1. breaking of the silicon-silicon bond in Si(OH)3-SiH3 (a molecular model of silicon) by the OH⁻ ion in water, 1 further explicit water, etchant at 1 mol/L, associative path: PBE0-D3(BJ)/SMD//B3LYP-D4 (remark: this method missed its lab check; the change with temperature is unreliable; with so few waters the separated reactants lie too high, so the etchant seems too reactive) log10 of the per-bond transition state theory rate in s⁻¹ at 80 °C in 1 M etchant 5.1
2. the aqueous cleavage of the Si-Si bond of Si(SiH3)2(OH)-SiH3 (a cluster model of silicon) by F⁻, 6 further explicit waters, etchant at 1 mol/L, associative path: LC-ωPBE-D3(BJ)/SMD//B3LYP-D4 (remark: this method missed its lab check; the change with temperature is unreliable; rough, as its top isn't a saddle) log10 of the per-bond transition state theory rate in s⁻¹ at 80 °C in 1 M etchant -0.8